Simulation summary

* KLiBe2As2 [P-3m1], on the lattice of KLiBe2P2: HSE12s theoretical energy band gap 1.73 eV
* LiKTe [P-6m2]: BLYP E_form -1.16 eV/atom